Simulation summary

According to PBEsol on HSE06 geometries, C on O's site next to Si on Zr's site in monoclinic ZrO2 (P21/c) (charge +3, spin 1/2, on the O site with 3 Zr at a mean 2.09 Å, about C1 symmetry, nucleus: Zr with 6 O at 2.02 to 2.26 Å and 1 C at 2.73 Å, 2.73 Å from the atom with the most spin) has a quadrupolar coupling constant of ⁹¹Zr of 51.8 MHz and a net unpaired spin inside the atomic Voronoi polyhedron of 0.097 electrons.